Within detailed balance with unit sticking on optB88-vdW//rev-vdW-DF2, AlH2F on Al-terminated Al3Ti(110) (remark: the same calculation in rev-vdW-DF2 missed its lab check on binding energies) is found to have a log10 of the desorption rate constant in s⁻¹ at 200 °C of -1.4, a log10 of the desorption rate constant in s⁻¹ at 300 °C of 1.8 and a log10 of the desorption rate constant in s⁻¹ at 400 °C of 4.0.
CH3NCCH2(ads) → CH2CNCH2(ads) + H(ads) on Si-terminated IrSi(011) (axes b < a < c) was studied in r2SCAN+rVV10//rev-vdW-DF2 (remark: not checked against measurements), where its reaction energy for separately adsorbed reactants and products equals 0.79 eV.
interstitial O at the asymmetric 35.4° grain boundary (1 -4 1)/(-11 -4 5) (Σ27) in fcc Cu (site ranked 1 of 91 from the most stable by a learned potential, 1.23 solute atoms per nm²) was studied in DFT (r2SCAN) (remark: not checked against measurements), where its solute segregation energy with respect to the most stable solute site in bulk Cu (negative for attraction) equals -1.31 eV.
the dissociation of SiBr2I2* into SiBr2I* and I* on Si-terminated hexagonal MoSi2(10-11) was studied in harmonic transition-state theory on RPBE//rev-vdW-DF2 (remark: the surface itself rearranges; no saddle, as the path falls straight to the products; the reactant is unbound in this method, so this means little), where its log10 of the forward rate coefficient in s⁻¹ at 200 °C equals 8.8, its log10 of the forward rate coefficient in s⁻¹ at 300 °C equals 9.5 and its log10 of the forward rate coefficient in s⁻¹ at 400 °C equals 10.0.
one Al atom on free-standing graphene with a four-atom hole (one C and its three neighbours) was studied in r2SCAN+rVV10 (remark: this method missed its lab check), where its E_ads at the most favorable site, referenced to the isolated atom, positive for binding equals 2.77 eV, its ΔETS for atom permeation, referenced to the gas-phase atom equals -2.01 eV, its energy at the most stable site relative to bulk Al equals 0.96 eV, its transition-state energy for passing through the sheet, relative to bulk Al equals 1.72 eV, its ΔE_min (ref. adatom on pristine sheet) equals -1.70 eV and its energy relative to an adatom on the pristine sheet at the transition state for passing through equals -0.94 eV.
Within HSE06-D3//r2SCAN+rVV10, CH3 adsorbed on amorphous HfO2 with 6.7 OH per nm² (coverage 0.84 per nm², intact) (remark: not checked against measurements; one small patch, and a learned potential made the glass) is found to have an electronic adsorption energy ΔE_ads, exothermic negative of -0.24 eV.
Within r2SCAN-D4//ωB97X-D3(BJ), the gas-phase ion-pair formation e⁻ + MgH(NMe2) → MgH⁺ + NMe2⁻ + e⁻ (remark: not checked against measurements) is found to have a 0 K thermochemical threshold energy of 9.31 eV.
Within hybrid DFT (HSE06), interstitial titanium in monoclinic ordered In0.125Al0.875N (Cm) (ordered phase of the alloy) (remark: a lower state may be missing; a further charge may be stable; this method missed its lab check) is found to have a max. stable charge state q of 4 e and a lowest stable charge state of 0.00 e.